intermetallic NiCu$_2$Al in P2/m, no. 10, biaxial ε$_∥$ = +0.5%, (001) plane; LDA; DOS within ~0.2 eV of E$_F$: 0.450 states/eV per atom; mean Fermi velocity ⟨v$_F$⟩: 5.349 10⁵ m/s
intermetallic Fe$_2$PtPd in Pmmm, no. 47, in the unit cell of Fe$_2$PtNi; PBE; DOS within ~0.2 eV of E$_F$: 0.610 states/eV per atom; electron spin polarization in an energy window around E$_F$: -38.10 %; highest spin magnetic moment among all atomic sites: 2.798 μB